Computed values

Crystal & System & Functional & ¹⁷O hyperfine coupling (A$_{xx}$ + A$_{yy}$ + A$_{zz}$)/3 [MHz] & Anisotropic ¹⁷O hyperfine coupling constant b (A∥ = a + 2b) [MHz] & ¹⁷O nuclear quadrupole coupling e²Qq/h [MHz] & Asymmetry parameter of the electric-field-gradient (EFG) tensor & Atomic spin population (Voronoi partitioning) [electrons] & PAW-sphere s spin population of the atom [electrons] \\
\hline
monoclinic HfO$_{2}$ & Ag$_{\mathrm{Hf}}$, charge -2, spin 1/2, about C1 symmetry, nucleus: O with 3 Hf at 2.13 to 2.19 Å and 1 Ag at 2.23 Å, 2.23 Å from the atom with the most spin & HSE06 & -48.7 & -19.2 & -1.49 & 0.43 & 0.111 & 0.006 \\